{"compound": "CeOsSi3", "space_group": "I4mm", "method": "optB86b-vdW", "calculated energy band gap [eV]": 0.00}
{"compound": "rock-salt calcium oxide", "space_group": "Fm-3m", "method": "DD-RSH-CAM", "calculated energy band gap [eV]": 6.99, "lab value": "band gap 7.0 eV (NaCl type, approximate value)"}
{"compound": "Cs3NbSeTe3", "space_group": "R3m", "method": "r2SCAN0", "calculated energy band gap [eV]": 2.98}
{"compound": "GdFe2Si2", "space_group": "I4/mmm", "system": "on the lattice of LaFe2Si2", "method": "TM", "calculated energy band gap [eV]": 0.00}
{"compound": "CuZnInSe3", "space_group": "Cm", "method": "MS2", "remark": "doubtful: the gap is so narrow that the bands may be crossed or inverted", "calculated energy band gap [eV]": 0.06}
{"compound": "sinoite (disilicon dinitride oxide)", "system": "+0.8% biaxial strain in the (100) plane", "method": "HSE06", "calculated energy band gap [eV]": 6.52}
{"compound": "HfAu2Cu", "space_group": "P4/mmm", "system": "on the lattice of TaAu2Cu", "method": "HSE06", "calculated energy band gap [eV]": 0.00}
{"compound": "AlGa3Se4", "space_group": "C2", "method": "HSE06", "calculated energy band gap [eV]": 1.79}
{"compound": "ScInN2", "space_group": "C2/m", "system": "+2.4% uniaxial strain along [001]", "method": "DD-RSH-CAM", "calculated energy band gap [eV]": 2.44}
{"compound": "YScIn2N4", "space_group": "R-3m", "system": "+0.8% uniaxial strain along [0001]", "method": "PBEsol", "calculated energy band gap [eV]": 1.88}
{"compound": "CdSnSe2", "space_group": "P4/mmm", "system": "on the lattice of CdHgSe2", "method": "HSEsol", "calculated energy band gap [eV]": 0.00}
{"compound": "Lu2GeMoO8", "space_group": "I-4", "system": "on the lattice of La2GeMoO8", "method": "HSE06", "calculated energy band gap [eV]": 3.66}
{"compound": "Fe3Ga", "space_group": "Immm", "method": "r2SCAN", "calculated energy band gap [eV]": 0.00}
{"compound": "KCd2InSe2S2", "space_group": "Fmm2", "method": "HISS", "calculated energy band gap [eV]": 2.44}
{"compound": "NaKO", "space_group": "R3m", "method": "HSE06", "calculated energy band gap [eV]": 2.85}
{"compound": "BaSbAs", "space_group": "P3m1", "method": "AM05", "calculated energy band gap [eV]": 0.00}
{"compound": "AuIn2SnBi", "space_group": "P3m1", "method": "HSE06", "calculated energy band gap [eV]": 0.00}
{"compound": "Ga2B2P3Sb", "space_group": "R3m", "method": "SCAN", "calculated energy band gap [eV]": 0.82}
{"compound": "Au2AgCu", "space_group": "Cmmm", "method": "HSE06", "calculated energy band gap [eV]": 0.00}
{"compound": "CuScSe2", "space_group": "I-42d", "method": "LDA", "calculated energy band gap [eV]": 1.13}
{"compound": "HfGeO4 (hafnium germanate)", "space_group": "I4_1/a", "system": "-1.2% biaxial strain in the (001) plane", "method": "HSE06", "calculated energy band gap [eV]": 6.34}
{"compound": "stannite CZTS", "system": "+1.5% uniaxial strain along [100]", "method": "r2SCAN0", "calculated energy band gap [eV]": 1.98}
{"compound": "PtSiGe", "space_group": "Pmn2_1", "method": "HSE06", "calculated energy band gap [eV]": 0.00}
{"compound": "cubic barium fluoride", "system": "-0.8% biaxial strain in the (110) plane", "method": "GW (G0W0 from r2SCAN)", "calculated energy band gap [eV]": 9.84, "lab value": "unstrained BaF2 (Fm-3m): band gap 10.6 eV"}